r²SCAN+SOC gives the (010) face of HgZnSSe in Pm (slab thickness = 10.1 Å) (remark: doubtful: it includes the strain energy of another functional's geometry) a surface energy of 0.2 J/m². r²SCAN+rVV10 predicts that the point defect Ag_{Zr} in strontium zirconium oxide (SrZrO3) in Pnma (1-in-8 replacement) (remark: doubtful) has a net spin moment of the cell of 0.111 μB and a largest spin moment on one atom of 0.043 μB.